Calculated properties

Task: estimate the GGA-PBEsol result for Mo₂C (space group P3̄m1, No. 164).
Answer: (ρλ)_ab 8.873 10⁻¹⁶ Ω m² and ρ_0λ along c 6.158 10⁻¹⁶ Ω m²

Task: estimate the r²SCAN result for La₂N (space group P4/mmm, No. 123).
Answer: (ρλ)_ab 10.51 10⁻¹⁶ Ω m² and ρ_0λ along c 14.39 10⁻¹⁶ Ω m²

Task: estimate the r²SCAN result for SrMg2Cu (space group R3m) (on the lattice of SrMg2Pt).
Answer: (ρλ)_ab 10.53 10⁻¹⁶ Ω m² and ρ_0λ along c 21.93 10⁻¹⁶ Ω m²

Q: What does GGA-PBEsol give for PtCuTiMg (space group I4̄m2, No. 119) (same cell size and shape as MgTiIrPt)?
A: The (ρλ)_ab is 11.37 10⁻¹⁶ Ω m² and the ρ_0λ along c is 16.02 10⁻¹⁶ Ω m².

Task: estimate the GGA-PBEsol result for anti-NiAs-type NbN.
Answer: (ρλ)_ab 24.00 10⁻¹⁶ Ω m² and ρ_0λ along c 16.30 10⁻¹⁶ Ω m²

Q: What does GGA-PBEsol give for BaCuNiGa (space group R3m)?
A: The (ρλ)_ab is 9.924 10⁻¹⁶ Ω m² and the ρ_0λ along c is 24.61 10⁻¹⁶ Ω m².

Task: estimate the r²SCAN result for HfSc₂Zn (space group P4/mmm, No. 123) (same cell size and shape as MgSc₂Hf).
Answer: (ρλ)_ab 12.19 10⁻¹⁶ Ω m²

Task: estimate the r²SCAN result for V₂Ta (space group I4/mmm, No. 139) (same cell size and shape as ZrV₂).
Answer: (ρλ)_ab 4.816 10⁻¹⁶ Ω m² and ρ_0λ along c 9.747 10⁻¹⁶ Ω m²

Task: estimate the r²SCAN result for AlNi₂Mg (space group P4/mmm, No. 123).
Answer: (ρλ)_ab 7.943 10⁻¹⁶ Ω m² and ρ_0λ along c 8.452 10⁻¹⁶ Ω m²

Task: estimate the r²SCAN result for PdZn3 (space group I4/mmm).
Answer: (ρλ)_ab 9.348 10⁻¹⁶ Ω m² and ρ_0λ along c 17.70 10⁻¹⁶ Ω m²

Task: estimate the optPBE-vdW result for TaNiGa (space group I4mm).
Answer: (ρλ)_ab 10.97 10⁻¹⁶ Ω m² and ρ_0λ along c 10.89 10⁻¹⁶ Ω m²

Q: What does GGA-PBEsol give for Pd₃Ta (space group I4/mmm, No. 139) (same cell size and shape as TaNi₃)?
A: The (ρλ)_ab is 11.94 10⁻¹⁶ Ω m² and the ρ_0λ along c is 14.46 10⁻¹⁶ Ω m².

Task: estimate the GGA-PBEsol result for PtCu (space group P4/nmm).
Answer: (ρλ)_ab 6.022 10⁻¹⁶ Ω m² and ρ_0λ along c 12.58 10⁻¹⁶ Ω m²

Q: What does r2SCAN+rVV10 give for AlCoTi (space group I4mm, No. 107) (uniaxial strain ε = -1% along [001])?
A: The (ρλ)_ab is 12.25 10⁻¹⁶ Ω m², the ρ_0λ along c is 14.23 10⁻¹⁶ Ω m², the E_strain is 0.512 meV/atom and the uniaxial stress (+ tensile, − compressive) is -1.124 GPa.

Task: estimate the r²SCAN result for BaCaPtAl (space group R3m).
Answer: (ρλ)_ab 14.07 10⁻¹⁶ Ω m² and ρ_0λ along c 27.14 10⁻¹⁶ Ω m²

Task: estimate the r²SCAN result for Ga₂C (space group P3̄m1, No. 164) (same cell size and shape as Al₂C).
Answer: (ρλ)_ab 12.63 10⁻¹⁶ Ω m² and ρ_0λ along c 14.15 10⁻¹⁶ Ω m²

Task: estimate the r²SCAN result for Zr₃Sc (space group P4/mmm, No. 123) (same cell size and shape as YZr₃).
Answer: (ρλ)_ab 12.98 10⁻¹⁶ Ω m² and ρ_0λ along c 15.16 10⁻¹⁶ Ω m²

Q: What does r²SCAN give for ScCu2 (space group P6/mmm) (on the lattice of ScZn2)?
A: The (ρλ)_ab is 8.145 10⁻¹⁶ Ω m² and the ρ_0λ along c is 15.82 10⁻¹⁶ Ω m².

Q: What does SOGGA give for VNbC (space group R3m)?
A: The (ρλ)_ab is 10.33 10⁻¹⁶ Ω m² and the ρ_0λ along c is 9.282 10⁻¹⁶ Ω m².

Task: estimate the GGA-PBEsol result for In₂Mg₂ScBa (space group P3̄m1, No. 164).
Answer: (ρλ)_ab 15.14 10⁻¹⁶ Ω m², ρ_0λ along c 36.82 10⁻¹⁶ Ω m², ν_VRH 0.229, isotropic aggregate V_P 4.037 km s⁻¹, polycrystalline shear wave velocity 2.393 km s⁻¹ and Debye temperature from elastic wave velocities 260.0 K

Q: What does r²SCAN give for RuIr3 (space group I4/mmm)?
A: The (ρλ)_ab is 3.911 10⁻¹⁶ Ω m² and the ρ_0λ along c is 4.198 10⁻¹⁶ Ω m².

Task: estimate the optB86b-vdW result for Ta (space group Im-3m) (-1.5% biaxial strain in the (111) plane, other dimensions held).
Answer: (ρλ)_ab 4.068 10⁻¹⁶ Ω m², ρ_0λ along c 4.011 10⁻¹⁶ Ω m², E_strain 11.69 meV/atom and average of the two in-plane principal stresses (tension taken as positive) -7.131 GPa

Task: estimate the GGA-PBEsol result for LaRuIrB2 (space group I-4m2).
Answer: (ρλ)_ab 28.21 10⁻¹⁶ Ω m², ρ_0λ along c 30.37 10⁻¹⁶ Ω m², ν_VRH 0.253, isotropic aggregate V_P 4.941 km s⁻¹, polycrystalline shear wave velocity 2.841 km s⁻¹ and Debye temperature from elastic wave velocities 378.1 K

Q: What does r²SCAN give for Ta₂MgC (space group R3̄m, No. 166)?
A: The (ρλ)_ab is 28.12 10⁻¹⁶ Ω m² and the ρ_0λ along c is 27.21 10⁻¹⁶ Ω m².

Task: estimate the GGA-PBEsol result for BaLaZn2Ge2 (space group P-3m1).
Answer: (ρλ)_ab 18.34 10⁻¹⁶ Ω m², ρ_0λ along c 58.01 10⁻¹⁶ Ω m², ν_VRH 0.222, isotropic aggregate V_P 4.279 km s⁻¹, polycrystalline shear wave velocity 2.558 km s⁻¹ and Debye temperature from elastic wave velocities 290.5 K

Q: What does r²SCAN give for Y₂AsTe (space group R3̄m, No. 166)?
A: The (ρλ)_ab is 17.22 10⁻¹⁶ Ω m² and the ρ_0λ along c is 33.76 10⁻¹⁶ Ω m².

Task: estimate the r²SCAN result for NbRuIr2 (space group P4/mmm).
Answer: (ρλ)_ab 8.500 10⁻¹⁶ Ω m² and ρ_0λ along c 7.166 10⁻¹⁶ Ω m²

Task: estimate the GGA-PBEsol result for MgAuPd (space group I4mm, No. 107).
Answer: (ρλ)_ab 11.51 10⁻¹⁶ Ω m² and ρ_0λ along c 9.857 10⁻¹⁶ Ω m²

Task: estimate the r²SCAN result for CaPtAuIn (space group R3m).
Answer: (ρλ)_ab 9.898 10⁻¹⁶ Ω m² and ρ_0λ along c 22.28 10⁻¹⁶ Ω m²

Task: estimate the GGA-PBEsol result for SrHfPt (space group P4/nmm).
Answer: (ρλ)_ab 12.13 10⁻¹⁶ Ω m², ρ_0λ along c 93.14 10⁻¹⁶ Ω m², ν_VRH 0.311, isotropic aggregate V_P 3.147 km s⁻¹, polycrystalline shear wave velocity 1.647 km s⁻¹ and Debye temperature from elastic wave velocities 184.3 K

Task: estimate the r²SCAN result for bcc K (+2% equibiaxial strain in (001)).
Answer: (ρλ)_ab 23.05 10⁻¹⁶ Ω m², ρ_0λ along c 23.02 10⁻¹⁶ Ω m², E_strain 0.701 meV/atom and average of the two in-plane principal stresses (tension taken as positive) 0.067 GPa

Task: estimate the GGA-PBEsol result for Ta3W2V (space group P4/mmm).
Answer: (ρλ)_ab 5.174 10⁻¹⁶ Ω m², ρ_0λ along c 7.571 10⁻¹⁶ Ω m², ν_VRH 0.365, isotropic aggregate V_P 4.490 km s⁻¹, polycrystalline shear wave velocity 2.071 km s⁻¹ and Debye temperature from elastic wave velocities 274.7 K